Computed values

## zinc blende ZnO with Na on 4.17% of the cation sites and Al on 4.17% of the cation sites, stress-free, one quasi-random Zn44Na2Al2O48 cell
DFT (r2SCAN) results
remark: the same calculation in HSE06 missed its lab check
calculated band gap E_g (counting any defect levels): 0.96 eV

## N-doped antipolar Pbca Hf₀.₅Zr₀.₅O₂ (3.12% of anion sites) with charge-compensating vacancies on 1.56% of the O sites, clamped to the polar phase's (001) plane at 0% biaxial strain, in its own lowest orientation, one quasi-random Hf16Zr16O61N2 cell
DFT (r2SCAN) results
remark: not checked against measurements
calculated band gap E_g (counting any defect levels): 3.72 eV

## wurtzite GaN with Be on 25% of the cation sites and Ge on 25% of the cation sites, stress-free, one quasi-random Ga24Be12Ge12N48 cell
HSE06 on r²SCAN+rVV10 geometries results
remark: this method missed its lab check
calculated band gap E_g (counting any defect levels): 3.22 eV

## 6-layer WS₂ in AbA BcB CaC BcB CaC BcB stacking, sites lettered from the bottom, anions in capitals
DFT (LDA) results
remark: not checked against measurements
calculated band gap E_g: 0.93 eV

## P42/nmc tetragonal Hf₀.₅Zr₀.₅O₂, Tb on 18.8% of cation sites, compensating O vacancies on 4.69% of O sites, stress-free, one quasi-random Hf13Zr13Tb6O61 cell
r²SCAN+rVV10 results
remark: not checked against measurements; the tetragonal cell is distorted, and is tetragonal only on average; nearer to cubic than to tetragonal; 4f levels left out
calculated band gap E_g (counting any defect levels): 4.40 eV

## monoclinic P21/c polymorph of HfO₂ doped with yttrium (12.5% of metal sites, each cation plane normal to the polar phase's b axis filled before the adjacent one is started) and compensated by oxygen vacancies (3.12% of oxygen sites), stress-free, Hf28Y4O62 cell
DFT (LDA) results
remark: not checked against measurements
calculated band gap E_g (counting any defect levels): 3.56 eV

## rock salt Al0.75Sc0.25N with As on 8.33% of the anion sites, stress-free, one quasi-random Al36Sc12N44As4 cell
DFT (LDA) results
remark: the same calculation in HSE06 missed its lab check
calculated band gap E_g (counting any defect levels): 0.66 eV

## zinc blende ZnO co-doped with 25% Na and 25% In on the cation sites, stress-free, one quasi-random Zn24Na12In12O48 cell
HSE06 on r²SCAN+rVV10 geometries results
remark: this method missed its lab check; a structure has almost no gap, so the k-mesh may be too coarse
calculated band gap E_g (counting any defect levels): 1.06 eV

## antipolar orthorhombic (Pbca) HfO2 with Al on 6.25% of the cation sites and Ta on 6.25% of the cation sites, clamped to the polar phase's (001) plane at -2% biaxial strain, in its own lowest orientation, one quasi-random Hf28Al2Ta2O64 cell
DFT (LDA) results
remark: not checked against measurements
calculated band gap E_g (counting any defect levels): 3.63 eV

## TiO₂ in the rutile structure with Dy on 1 of the Ti sites and F on 1 of the O sites in 16 formula units, lowest arrangement found, stress-free, space group Cm
DD-PBE0 on r²SCAN+rVV10 geometries results
remark: not checked against measurements; the rutile cell can't hold a distortion that may lower it; 4f levels left out
calculated band gap E_g: 3.23 eV

## bilayer of α-In2Se3-type Al2Se3 (fourfold side up) on α-In2Se3-type Al2Se3 (fourfold side down) in AbBcA BcAaB stacking, sites lettered from the bottom, anions in capitals
r²SCAN+rVV10 results
remark: not checked against measurements
calculated band gap E_g: 1.95 eV

## ZrO₂ (polar orthorhombic Pca2₁) doped with Ga on 6.25% of the cation sublattice and charge-balanced by vacancies on 1.56% of O sites, (001) film at +2% biaxial strain, one quasi-random Zr30Ga2O63 cell
HSE06 on r²SCAN+rVV10 geometries results
remark: not checked against measurements
calculated band gap E_g (counting any defect levels): 5.04 eV

## antipolar orthorhombic (Pbca) ZrO2 with Sr on 3.12% of the cation sites, compensating vacancies on 1.56% of the O sites and uncompensated vacancies on 3.12% of the O sites, stress-free, one quasi-random Zr31SrO61 cell
HSE06 on r²SCAN+rVV10 geometries results
remark: not checked against measurements
calculated band gap E_g (counting any defect levels): 1.87 eV

## Hf₀.₅Zr₀.₅O₂ (polar orthorhombic Pca2₁) doped with Be on 3.12% of the cation sublattice and charge-balanced by vacancies on 1.56% of O sites, clamped to the polar phase's (111) plane at -2% biaxial strain, in its own lowest orientation, one quasi-random Zr16Hf15BeO63 cell
r²SCAN+rVV10 results
remark: not checked against measurements
calculated band gap E_g (counting any defect levels): 4.33 eV

## ZrO₂ (polar orthorhombic Pca2₁) doped with Tb on 6.25% of the cation sublattice and charge-balanced by vacancies on 1.56% of O sites, stress-free, one quasi-random Zr30Tb2O63 cell, uniform polarization reversal with the polar and spacer layers swapping roles
HSE06 on r²SCAN+rVV10 geometries results
remark: 4f levels left out
calculated band gap E_g (at the transition state): 5.41 eV

## polar orthorhombic (Pca21) ZrO2 with Sr on 6.25% of the cation sites and Nb on 12.5% of the cation sites, stress-free, one quasi-random Zr26Nb4Sr2O64 cell
HSE06 on r²SCAN+rVV10 geometries results
remark: not checked against measurements
calculated band gap E_g (counting any defect levels): 4.57 eV

## Be+Hf co-substituted rocksalt GaN (cation-site fractions: 16.7% Be, 16.7% Hf), stress-free, one quasi-random Ga32Be8Hf8N48 cell
r²SCAN+rVV10 results
remark: the same calculation in HSE06 missed its lab check
calculated band gap E_g (counting any defect levels): 2.48 eV

## an α-In2Se3-type monolayer of GaInTe3 (Te-Ga-Te-In-Te from the bottom), the polar form is the one with its fourfold metal below, in the reversed form with its fourfold metal above, on the polar form's lattice
HSE06 on r²SCAN+rVV10 geometries results
remark: not checked against measurements; the reversed form is unstable
calculated band gap E_g: 0.85 eV

## ferroelectric orthorhombic Hf₀.₅Zr₀.₅O₂ (space group Pca21) with 6.25% of the anion sites occupied by Se, stress-free, one quasi-random Hf16Zr16O60Se4 cell
HSE06 on r²SCAN+rVV10 geometries results
remark: not checked against measurements
calculated band gap E_g (counting any defect levels): 2.87 eV

## B+Y co-substituted rocksalt AlN (cation-site fractions: 4.17% B, 4.17% Y), stress-free, one quasi-random Al44B2Y2N48 cell
DFT (LDA) results
remark: the same calculation in HSE06 missed its lab check
calculated band gap E_g (counting any defect levels): 3.19 eV

## rock salt GaN with Li on 8.33% of the cation sites and Hf on 16.7% of the cation sites, stress-free, one quasi-random Ga36Hf8Li4N48 cell
HSE06 on r²SCAN+rVV10 geometries results
remark: this method missed its lab check
calculated band gap E_g (counting any defect levels): 2.70 eV

## w-ZnO with 4.17% Se on the anion sublattice, stress-free, Zn48O46Se2 cell, lowest unconstrained path found for polarization reversal in 48 formula units
HSE06 on r²SCAN+rVV10 geometries results
calculated band gap E_g (at the transition state): 2.31 eV

## anion-site P-doped (4.17%) layered hexagonal GaN, constrained flat, stress-free, Ga48P2N46 cell
DFT (LDA) results
remark: the same calculation in HSE06 missed its lab check
calculated band gap E_g (counting any defect levels): 1.43 eV

## Zn and Hf co-doped wurtzite AlN (8.33% and 8.33% of cation sites, respectively), (0001) film at +2% biaxial strain, one quasi-random Al40Zn4Hf4N48 cell, uniform polarization reversal through the layered hexagonal structure
HSE06 on r²SCAN+rVV10 geometries results
calculated band gap E_g (at the transition state): 3.33 eV